{"compound": "thermal ALD of PtSi on Si-terminated PtSi(011) (b < a < c setting) using Pt(CH2CHCH2)2 followed by Si2H6", "system": "doses: 10 Pa for 2 s then 100 Pa for 10 s, with 5 s purges", "method": "a mean-field microkinetic model on RPBE//rev-vdW-DF2 (worse than guessing on published processes)", "remark": "this model missed its lab check; growth from the precursor alone may be false; the model has no sink for the precursor's carbon, so any that stays limits growth; saturation is unsure, as dense layers rebuild the surface; no growth of PtSi; that may be false, as this functional puts deposition too far uphill", "net growth per cycle of platinum at a deposition temperature of 100 °C [atoms/nm²]": 0.00, "net growth per cycle of silicon at a deposition temperature of 100 °C [atoms/nm²]": 0.00}